HSE06 predicts that a lead substitutional on barium (Pb_Ba) (6-fold site) in Ba3MoO6 (barium molybdenum oxide) [C2/m, No. 12] (1 in every 12 substituted) has a computed largest energy gap near the Fermi level of 2.422 eV and a computed energy of the lowest unoccupied state relative to the highest occupied state of 2.422 eV.